With PBEsol, we obtain for FeCo₃ (#47) a longest Fe bond length in the first coordination shell of 2.473 angstrom. Calculations on Fe₃CoPt₄Ni₄ (#25) (uniaxially strained by -1% along [100]) with PBE yield a longest Fe bond length in the first coordination shell of 2.732 angstrom and an average transverse strain of 0.374 %. Calculations on Fe₂PtNi (#65) ((010) plane strained biaxially by +3%) with PBEsol yield a longest Fe bond length in the first coordination shell of 2.686 angstrom and a relative change in the (010) interplanar spacing of -3.013 %. With PBEsol, we obtain for Fe4Co3Pt (Cmmm) (+2% uniaxial strain along [010]) a longest Fe bond length in the first coordination shell of 2.819 angstrom and an average transverse strain of -0.682 %. Calculations on Fe₃PtPdNi (#38) (uniaxially strained by -0.8% along [100]) with PBE yield a longest Fe bond length in the first coordination shell of 2.829 angstrom and an average transverse strain of 0.207 %. With PBEsol, we obtain for FeCo₂Ga (#65) ((001) plane strained biaxially by +2%) a longest Fe bond length in the first coordination shell of 2.466 angstrom and a relative change in the (001) interplanar spacing of -2.471 %. With PBE, we obtain for FeCoB (#38) (uniaxially strained by -3% along [100]) a longest Fe bond length in the first coordination shell of 2.738 angstrom and an average transverse strain of 0.983 %. Calculations on NiFe (#12) ((001) plane strained biaxially by +1.5%) with PBEsol yield a longest Fe bond length in the first coordination shell of 2.576 angstrom and a relative change in the (001) interplanar spacing of -1.464 %.